Simulation summary

Zr2RuIn (P4/mmm) (at 16 GPa) was studied in DFT (PBEsol), where its lowest q = 0 optical phonon frequency ν_opt (minus sign if imaginary) equals 109.0 cm^-1.
Within hybrid DFT (HSE06), TaCu3 (Pm-3m) is found to have a lowest q = 0 optical phonon frequency ν_opt (minus sign if imaginary) of 88.67 cm^-1.
Within DFT (PBEsol), Cu2CdSiS2Te2 (Fmm2) (at 2 GPa) is found to have a lowest q = 0 optical phonon frequency ν_opt (minus sign if imaginary) of 33.75 cm^-1.
NbAu (P21/m) was studied in hybrid DFT (HSE06), where its lowest q = 0 optical phonon frequency ν_opt (minus sign if imaginary) equals 50.39 cm^-1.
Within DFT (PBEsol), Pd2Co5NiGe4 (Fmm2) is found to have a lowest q = 0 optical phonon frequency ν_opt (minus sign if imaginary) of 43.75 cm^-1.
Within DFT (PBEsol), LaYMn2Ru2P4 (C222) is found to have a lowest q = 0 optical phonon frequency ν_opt (minus sign if imaginary) of 107.6 cm^-1.
Within HSEsol, PbSb2O6 (C2/m) is found to have a lowest q = 0 optical phonon frequency ν_opt (minus sign if imaginary) of 38.60 cm^-1.
La6SbAs3Se2 (C2) was studied in DFT (PBEsol), where its lowest q = 0 optical phonon frequency ν_opt (minus sign if imaginary) equals 78.80 cm^-1.
SrZn4Si3 (P4/mmm) was studied in PET-OMat-S (machine-learned potential), where its lowest q = 0 optical phonon frequency ν_opt (minus sign if imaginary) equals 55.46 cm^-1.
NaSrHgBi (F-43m) was studied in DFT (r2SCAN), where its lowest q = 0 optical phonon frequency ν_opt (minus sign if imaginary) equals 45.14 cm^-1.
Within WC, InPbSb (P63mc) is found to have a lowest q = 0 optical phonon frequency ν_opt (minus sign if imaginary) of 37.85 cm^-1.
Within DFT (PBEsol), LiSc2NbO6 (R3) (+4.5% biaxial strain in the (0001) plane) is found to have a lowest q = 0 optical phonon frequency ν_opt (minus sign if imaginary) of 142.4 cm^-1.
Pb2AlTaO6 (Fm-3m) (at 3 GPa) was studied in DFT (r2SCAN), where its lowest q = 0 optical phonon frequency ν_opt (minus sign if imaginary) equals 44.70 cm^-1.
Within PET-OMAD-S (machine-learned potential), MgGa2PbN4 (I-42m) is found to have a lowest q = 0 optical phonon frequency ν_opt (minus sign if imaginary) of 126.8 cm^-1, a direction-averaged lattice contribution to the thermal conductivity at 300 K of 36.97 W/m-K, a 300 K lattice thermal conductivity (LTC) transverse to the c axis of 38.65 W/m-K, a κL along the c axis at 300 K of 33.61 W/m-K and a mean phonon thermal conductivity κph at 300 K, excluding phonon-isotope scattering of 38.37 W/m-K.
ReIr5 (Cmmm) was studied in DFT (r2SCAN), where its lowest q = 0 optical phonon frequency ν_opt (minus sign if imaginary) equals 104.2 cm^-1.
Within r²SCAN+D3(BJ), cadmium bromide (P3m1) is found to have a lowest q = 0 optical phonon frequency ν_opt (minus sign if imaginary) of 15.55 cm^-1.